Simulation summary

rev-vdW-DF2 run on CHCH2OH adsorbed on Ru(0001) finished: smallest bond length between C of the adsorbate and Ru of the surface = 2.07 Å, smallest bond length between H of the adsorbate and Ru of the surface = 1.99 Å, smallest bond length between O of the adsorbate and Ru of the surface = 2.33 Å, longest intra-adsorbate C-H bond length = 1.17 Å, intra-adsorbate C–C bond length = 1.52 Å, carbon–oxygen bond length in the adsorbate = 1.47 Å